Simulation summary

| Formula | Space group | Method | Result |
|---|---|---|---|
| InAu2Pd5 | I4/mmm | DFT-r2SCAN | orbital-resolved DOS at EF for Pd 4d (eV⁻¹ per Pd atom) 0.62; orbital-resolved DOS at EF for Au 5d (eV⁻¹ per Au atom) 0.14; orbital-resolved DOS at EF for In 5s (eV⁻¹ per In atom) 0.11; orbital-resolved DOS at EF for In 5p (eV⁻¹ per In atom) 0.12 |
| C18H42B20 | P-1 | DFT-HSE06 | calculated VBM–CBM gap 5.7 eV |